{"compound": "Zr2WIn", "space_group": "P4/mmm, no. 123", "method": "PET-OMat-S (machine-learned potential)", "bulk modulus [GPa]": 115}
{"compound": "Mo2NiRh", "space_group": "Pmm2, no. 25", "method": "DFT (PBEsol)", "bulk modulus [GPa]": 280}
{"compound": "Ba2CuZnSn2", "space_group": "P-6m2", "method": "PET-OMAD-S (machine-learned potential)", "bulk modulus [GPa]": 38}
{"compound": "Rb2KTeH", "space_group": "P4/mmm, no. 123", "method": "DFT (PBEsol)", "bulk modulus [GPa]": 16}
{"compound": "LiYSe2", "space_group": "P3m1, no. 156", "method": "PET-MAD-S 1.6 (machine-learned potential)", "bulk modulus [GPa]": 38}
{"compound": "Sc4IrPd3", "space_group": "P4/mmm, no. 123", "method": "DFT (PBEsol)", "bulk modulus [GPa]": 135}
{"compound": "Nb4Se3S", "space_group": "P-6m2, no. 187", "method": "PET-OMAD-S (machine-learned potential)", "bulk modulus [GPa]": 153}
{"compound": "NaGaPbO4", "space_group": "I-4", "method": "DFT (PBEsol)", "bulk modulus [GPa]": 36}
{"compound": "Y2InTaO7", "space_group": "Ama2, no. 40", "method": "MACE-MPA-0 (machine-learned potential)", "bulk modulus [GPa]": 131}
{"compound": "MgIr4Zn2Ga", "space_group": "P4/mmm, no. 123", "method": "DFT (PBEsol)", "bulk modulus [GPa]": 216}
{"compound": "RbLiGa2S4", "space_group": "I-4, no. 82", "method": "DFT (PBEsol)", "bulk modulus [GPa]": 32}
{"compound": "NbVWSi6", "space_group": "Fmm2", "method": "PET-MAD-S 1.6 (machine-learned potential)", "bulk modulus [GPa]": 176}